Computed values

3-atom Pt cluster on the clean buckled-dimer Si(100)-p(2×2) surface, lowest-energy configuration found, surface reaction allowed by PBEsol (remark: the same calculation in r2SCAN+rVV10 missed its lab check; an atom lies within the surface; it reacts with the surface, and a lower structure may well be missing) -> binding energy per atom relative to isolated adatoms (positive = bound) 0.74 eV